{"formula": "the reaction Ru(C2H5)Cp(CO)2* + O* → Ru(C2H5)Cp(CO)* + CO2* on Ru(10-15) precovered with 5.9 O per nm²", "case": "1.69 nm² cell", "xc": "rev-vdW-DF2", "remark": "this method missed its lab check on clean surfaces' barriers; the layer rearranges into a higher form than its reference, and a lower one may exist; the barrier may be far too high, as the path may not begin at the reactant's lowest pose; the search may have missed a lower arrangement of the layer; the barrier may be too low, as DFT didn't follow the whole path; DFT didn't follow the whole path", "activation barrier from reactants adsorbed at infinite separation [eV]": 1.34}
{"formula": "originally unterminated anatase TiO2(001) in which 5.5 oxygen atoms per nm² have each been exchanged for 2 chlorine", "case": "in-plane supercell area: 1.28 nm2", "xc": "r2SCAN+rVV10", "remark": "a rebuilt layer, which a real surface needn't reach; the starting surface has a lower form", "highest occupied state of the slab's upper half relative to the vacuum level [eV]": -7.76, "LUMO level of the upper half of the slab relative to vacuum [eV]": -5.93}
{"formula": "amorphous multicomponent oxide with In, Ga and Zn cations in a mole ratio of 4:1:1", "case": "O atom (bonded to 2 In and 1 Zn; 3.13 Å from the defect) at an O vacancy with one H 2.6 Å away (charge -1; as H on metal; the missing O was bonded to 3 In and 1 Zn; the metals nearest to the vacant site are Ga at 1.7 Å, In at 1.7 Å, In at 2.5 Å, In at 2.9 Å and Zn at 3.2 Å)", "xc": "r2SCAN meta-GGA", "remark": "such values missed their lab check; a learned potential made the glass; metals trap two of the electrons, and in HSE06 such forms are almost never as stable as charge +1", "¹⁷O NMR quadrupolar coupling parameter C_Q [MHz]": 5.09, "asymmetry parameter of the nuclear quadrupole interaction": 0.31}
{"formula": "ferroelectric orthorhombic HfO2", "case": "N-on-O substitution next to a Sc-on-Hf substitution, energetically preferred configuration in each charge state", "xc": "HSE06 hybrid DFT", "remark": "the supercell may bias an open shell's anisotropy; not checked against measurements", "∂E^f/∂ε_biax, (001) plane, tensile ε > 0, q = +3, EF = VBM [meV/%]": -147, "strain derivative of the defect formation energy under uniaxial tension along [100], charge state +3, Fermi level at the VBM [meV/%]": -71}
{"formula": "monoclinic ZrO2", "sg": "P21/c", "case": "Y on Zr's site next to interstitial H, charge +1, spin 1/2, about C1 symmetry, nucleus: Zr with 7 O at 2.06 to 2.31 Å, 2.13 Å from the atom with the most spin", "xc": "DD-PBE0 on HSE06 geometries", "remark": "a lower, rearranged state exists; the isotropic part is numerically unsure by about 3 MHz; the isotropic part lacks core polarization", "isotropic component of the ⁹¹Zr hyperfine tensor [MHz]": 7.36}
{"formula": "BN", "sg": "No. 194", "case": "layered hexagonal phase, uniaxial tensile stress along [2-1-10], transverse stresses relaxed", "xc": "r2SCAN+rVV10", "remark": "past the first instability in r2SCAN+rVV10", "lateral strain ε_lat normal to the plane containing the load axis and [0001] at 40% longitudinal tensile strain [%]": -4.8}
{"formula": "α-cristobalite-type SiO2(101) with a surface fluorine concentration of 4.9 × 10¹⁸ atoms m⁻²", "case": "C atom (in C9H17N2Zr; bonded to 3 H and N; one of 4 alike) of reacted ZrCp(NMe2)3 (split into C9H17FN2Zr (with F from the slab, with no bond to the surface) and C2H6N (on Si)), 0.61 nm⁻² coverage", "xc": "r2SCAN ΔSCF on r2SCAN+rVV10 geometries", "remark": "its lab check passed, but had no case like this; other products may be lower", "C 1s BE (vs. E_vac of the adsorbate-free surface, one-point calibration to experiment) [eV]": 291.25}
{"formula": "Sn-doped rocksalt Zn0.67Mg0.33O with Sn on 4.17% of cation sites and charge-compensating cation vacancies on 4.17%", "case": "σ = 0, single SQS configuration, Zn28Mg16Sn2O48", "xc": "DFT (PBEsol)", "remark": "the same calculation in r2SCAN+rVV10 missed its lab check", "relative energy (wurtzite phase = 0) [meV per formula unit]": 8.9}
{"formula": "adsorbate-free β-Si3N4(10-10)", "case": "N atom (bonded to 2 C and Hf; one of 2 alike) of intact adsorbed Hf(NMe2)4, 0.76 nm⁻² coverage", "xc": "r2SCAN ΔSCF on r2SCAN+rVV10 geometries", "remark": "its lab check passed, but had no case like this; at best metastable, as a reacted form is lower; a bond of the surface opens", "N 1s BE (vs. E_vac of the adsorbate-free surface, one-point calibration to experiment) [eV]": 404.52, "N 1s binding energy shift relative to the substrate peak [eV]": 1.01, "N 1s initial-state shift vs. the substrate line [eV]": 0.88, "screening component of the substrate-referenced nitrogen 1s binding-energy shift [eV]": 0.13}
{"formula": "theta-Al2O3", "case": "N-on-O substitution next to a N-on-O substitution, charge -1, spin 1/2, on the O site with 3 Al at a mean 1.79 Å and the O site with 3 Al at a mean 1.79 Å, about C2h symmetry, nucleus: Al with 3 O at 1.77 to 1.80 Å and 1 N at 1.78 Å, 1.78 Å from the atom with the most spin, mean of 4 alike", "xc": "DD-PBE0 on HSE06 geometries", "remark": "this charge is never the stable one", "e²qQ/h of ²⁷Al [MHz]": -8.67, "Voronoi spin population of the atom [electrons]": 0.002}
{"formula": "4H-SiC", "case": "Mg-on-Si substitution next to the O interstitial, 4H phase, q = 0, C and Si lattice sites with 4 C–Si distances of 1.88–1.90 Å and 4 Si–C distances of 1.88–1.89 Å, respectively", "xc": "r2SCAN meta-GGA", "remark": "such values missed their lab check", "initial-state C 1s BE shift vs. pristine bulk (one atom, 1.7 Å from defect center) [eV]": 2.95, "initial-state C 1s BE shift vs. the perfect crystal (avg. of 2 atoms, 2.3 Å from defect center) [eV]": -1.15, "initial-state Si 2p BE shift vs. pristine bulk (one atom, 2.5 Å from defect center) [eV]": 0.56, "initial-state C 1s BE shift vs. the perfect crystal (avg. of 2 atoms, 2.7 Å from defect center) [eV]": -0.20, "initial-state ΔEB(Si 2p) w.r.t. perfect crystal (avg. of 2 atoms at r = 2.9 Å from defect center, lower-valued of 2 site types at this r) [eV]": -0.29, "mean Si 2p BE shift vs. defect-free bulk in the initial-state approximation (2 atoms 2.9 Å from the defect centre, higher-valued of 2 groups at this distance) [eV]": 0.04}
{"formula": "CaF2 surface with (111) orientation", "case": "ligand transfer F* + BCl3 → Cl* + BFCl2, which hands Cl to a top Ca atom (originally bonded to 7 F), in-plane supercell area: 1.52 nm2", "xc": "rev-vdW-DF2//r2SCAN+rVV10", "remark": "not checked against measurements", "energy of the most stable bound state found, relative to the separated reactants [eV]": -1.71, "E(separated products) − E(most strongly bound state found) [eV]": 1.05}
{"formula": "wurtzite ZnO", "sg": "P63mc", "case": "S on O's site next to S on O's site, charge +1, spin 1/2, about Cs symmetry, nucleus: Zn with 3 O at 1.93 to 1.94 Å and 1 S at 2.34 Å, 2.34 Å from the atom with the most spin, mean of 2 alike", "xc": "HSE06 hybrid DFT", "remark": "this charge is never the stable one; the isotropic part lacks core polarization", "⁶⁷Zn principal hyperfine coupling constant (smallest in magnitude) [MHz]": 2.21, "⁶⁷Zn principal hyperfine coupling constant (intermediate in magnitude) [MHz]": -9.96, "largest-magnitude principal value of the ⁶⁷Zn hyperfine tensor [MHz]": -12.4}
{"formula": "InAlP2, P-4m2 phase, with 6.25% of P replaced by Se (1.4 × 10^21 cm^-3)", "case": "ordered alloy phase, periodic dopants in the neutral charge state, undoped r2SCAN lattice vectors, spin-orbit effects omitted", "xc": "r2SCAN meta-GGA", "remark": "not checked against measurements; the sampled k-points may miss some valleys", "Fermi level position above the CBM [eV]": 0.374}
{"formula": "zircon-type ZrSiO4", "case": "O-site vacancy, N↑ − N↓ equivalent to 0 μB at q = +2 and 1 μB at q = +1", "xc": "DD-r2SCAN", "remark": "one charge is never the lowest (negative U); one vibration describes it poorly; such values missed their lab check", "Huang–Rhys factor for lattice relaxation after the charge-state change +1 → +2, evaluated in charge state +2": 36, "accepting-mode phonon energy ħΩ for charge state +2, along the +2/+1 configuration coordinate [meV]": 75, "Huang–Rhys factor for lattice relaxation after the charge-state change +2 → +1, evaluated in charge state +1": 35, "accepting-mode phonon energy ħΩ for charge state +1, along the +2/+1 configuration coordinate [meV]": 46, "photoluminescence linewidth at 0 K for recombination of a valence-band hole with the defect in charge state +1 [eV]": 0.58}
{"formula": "wurtzite AlN with Mg on 16.7% of the cation sites and Si on 16.7% of the cation sites", "case": "(0001) film at -1% biaxial strain, one quasi-random Al32Mg8Si8N48 cell, lowest unconstrained path found for polarization reversal in 48 formula units", "xc": "HSE06 on r2SCAN+rVV10 geometries", "calculated electronic band gap (at the transition state) [eV]": 4.29}
{"formula": "fluorinated bixbyite In2O3(111), with 3.4 F per nm²", "case": "ligand transfer F* + AlCl(CH3)2 → CH3* + AlFCl(CH3), which hands CH3 to a top In atom (originally bonded to 3 O and 3 F; already with 2 CH3 in place of as many F; already 2.7 Å from its original site), 1.78 nm² cell", "xc": "r2SCAN+rVV10", "zero-point vibrational energy correction to the TS energy, with separated reactants as the zero of energy [eV]": 0.00}
{"formula": "a-InZnO (In:Zn = 1:2)", "case": "O atom (bonded to 1 In and 3 Zn at 1.98 to 2.33 Å), pristine, quenched model 5", "xc": "r2SCAN meta-GGA", "remark": "such values missed their lab check; a learned potential made the glass", "¹⁷O NMR quadrupolar coupling parameter C_Q [MHz]": 3.58, "asymmetry parameter of the nuclear quadrupole interaction": 0.51}
{"formula": "amorphous In-Ga oxide (In:Ga = 3:1)", "case": "In atom (bonded to 5 O; 3.11 Å from the defect) at interstitial H (charge -1; as H on metal; nearest metals Ga at 1.6 Å, In at 2.4 Å, In at 3.1 Å, In at 3.3 Å and Ga at 3.6 Å)", "xc": "HSE06 on r2SCAN geometries", "remark": "such values missed their lab check, which had only other elements; a learned potential made the glass; usually not the lowest form at this charge; includes a lasting rearrangement of the glass; the sign means little, as η is near 1", "C_Q(¹¹⁵In) [MHz]": -218}
{"formula": "RuAl(110) with 4.0 Cl per nm² on its terrace", "case": "etch step *RuCl2 + *Cl → RuCl3(g) (the Ru is an adatom, and takes Cl from the terrace), 1.00 nm² cell", "xc": "transition-state theory on RPBE//r2SCAN+rVV10", "remark": "not checked against measurements; its electronic state is in doubt; r2SCAN+rVV10's magnetism here may be an artefact; the products lie above the transition state", "base-10 logarithm of the rate constant over the barrier, in s⁻¹, at 25 °C": -1.4, "base-10 logarithm of the rate constant over the barrier, in s⁻¹, at 250 °C": 4.7, "base-10 logarithm of the rate constant over the barrier, in s⁻¹, at 600 °C": 7.9}
{"formula": "BaTiO3", "sg": "P4mm", "case": "tetragonal perovskite structure", "xc": "r2SCAN meta-GGA", "Bader charge of O (on the site beside 2 Ti, the higher of its 2 distinct values) [e]": -1.25, "Bader charge of Ti on the site beside 6 O [e]": 2.28}
{"formula": "perovskite-phase BaTiO3 with Ca occupying 1 of the Ba sites and Zr occupying 1 of the Ti sites in 8 formula units", "case": "single quasirandom supercell with R3m symmetry at zero stress", "xc": "r2SCAN+rVV10", "remark": "not checked against measurements", "mean barium–ligand distance [Å]": 2.843, "length of the shortest bond to any barium atom [Å]": 2.751, "effective number of neighbours coordinating barium": 11.9, "maximum Ba displacement from the ideal position [Å]": 0.11, "mean calcium–ligand distance [Å]": 2.659, "length of the shortest bond to any calcium atom [Å]": 2.465}
{"formula": "pristine rutile SnO2(110) after adsorption of 7.0 HBr/nm²", "case": "removal of one surface atom as H2O(g), in-plane supercell area: 1.29 nm2", "xc": "r2SCAN+rVV10", "remark": "not checked against measurements; a rebuilt layer, which a real surface needn't reach; an upper bound; sensitive to the slab's thickness", "E_rem, lowest value among the sites found, any ligands sourced from the surface [eV]": 0.63}
{"formula": "polar orthorhombic (Pca21) HfO2 with uncompensated vacancies on 3.12% of the O sites", "case": "(001) film at -2% biaxial strain, Hf32O62 cell, lowest unconstrained path found for polarization reversal in 32 formula units", "xc": "DFT (PBEsol)", "remark": "not checked against measurements; a path that begins at a vacancy wasn't tried", "activation barrier for ferroelectric switching [meV per formula unit]": 32.3}